{"formula": "ScSbSe", "sg": "P4/nmm", "case": "+4.5% uniaxial strain parallel to [001]", "xc": "DFT-r2SCAN", "mean transverse strain [%]": -0.482}
{"formula": "LiO2Cl", "sg": "Cmcm", "xc": "DFT-PBEsol", "static permittivity": 5}
{"formula": "BaSrCa₂P₂O", "sg": "I4mm", "case": "-1% uniaxial strain parallel to [001]", "xc": "DFT (LDA)", "volume [Å³/atom]": 23}
{"formula": "SrCaS2", "sg": "R-3m", "xc": "GLLB-SC", "mean electron mass [m_e]": 0.45}
{"formula": "CaTiNiAs₂", "sg": "I-4m2", "xc": "PET-OMat-S (machine-learned potential)", "energy of formation [eV/atom]": -0.8}
{"formula": "In3AlAs4", "sg": "R3m", "case": "+2.4% uniaxial strain along [11-20], other dimensions held", "xc": "DFT-r2SCAN", "energy relative to the unstrained cell [meV/atom]": 5.124, "uniaxial stress, positive in tension [GPa]": 2.480}
{"formula": "HfPtCuSi₂", "sg": "I-4m2", "xc": "r²SCAN+rVV10", "density of states within about 0.2 eV of the Fermi level [states/eV per atom]": 0.228}
{"formula": "Ga₄PAs₂Sb", "sg": "I-4", "case": "-1% uniaxial strain parallel to [110]", "xc": "DFT-r2SCAN", "volume [Å³/atom]": 23}
{"formula": "Sc₃In₂AlN₆", "sg": "P-3m1", "xc": "PET-OMAD-S (machine-learned potential)", "volume [Å³/atom]": 11}
{"formula": "Ba₂Sr₂AsSbBr₂", "sg": "P2/m", "xc": "DFT-HSE06", "remark": "without LO-TO splitting", "top optical phonon [cm-1]": 144}
{"formula": "CaAg₂Ga", "sg": "R-3m", "xc": "PET-OMAD-S (machine-learned potential)", "energy of formation [eV/atom]": -0.3}
{"formula": "Ca2La4CoNi3", "sg": "Cm", "case": "+2% biaxial strain in the (001) plane", "xc": "vdW-DF3-opt1", "density of states within about 0.2 eV of the Fermi level [states/eV per atom]": 0.896}
{"formula": "InGaAl₂N₄", "sg": "R-3m", "case": "under biaxial strain of -1% in the (0001) plane", "xc": "DFT-r2SCAN", "volume [Å³/atom]": 9}
{"formula": "Ca₃SbBr₃", "sg": "Pm-3m", "xc": "DFT-HSE06", "theoretical smallest direct gap [eV]": 2.497}
{"formula": "ScHfIrPd", "sg": "F-43m", "xc": "DFT-r2SCAN", "theoretical band gap [eV]": 0.0}
{"formula": "BaSr₃S₄", "sg": "P4/mmm", "xc": "SevenNet-l3i5 (machine-learned potential)", "volume [Å³/atom]": 29}